AlCeCO (space group R$\bar{3}$m); HSE06; calculated E$_{g}$ (direct): 0.61 eV
NpTl$_{3}$F$_{7}$ (space group Cm); r2SCAN+U; calculated E$_{g}$ (direct): 2.62 eV; calculated band-gap energy (incl. SOC): 2.49 eV
HfRbCsF$_{6}$ (space group P$\bar{3}$1c); HSE06; calculated E$_{g}$ (direct): 8.75 eV; calculated band-gap energy (incl. SOC): 8.72 eV; calculated SOC-corrected minimum direct gap: 8.74 eV
C$_{21}$H$_{19}$P (space group P1); HSE06; calculated E$_{g}$ (direct): 3.74 eV; calculated band-gap energy (incl. SOC): 3.60 eV
SrPt(BO3)2 (space group R-3); r2SCAN; calculated E$_{g}$ (direct): 2.89 eV; calculated band-gap energy (incl. SOC): 2.67 eV
barium monoferrite (Fe$_{2}$BaS$_{4}$) (space group I4/m); HSE06; calculated E$_{g}$ (direct): 2.66 eV
Be$_{3}$Cd$_{4}$Si$_{3}$O$_{12}$S (space group P$\bar{4}$3n); r2SCAN; calculated E$_{g}$ (direct): 3.60 eV
SnPtSe (space group Pca2$_{1}$); HSE06; calculated E$_{g}$ (direct): 0.90 eV; calculated band-gap energy (incl. SOC): 0.67 eV; calculated SOC-corrected minimum direct gap: 0.91 eV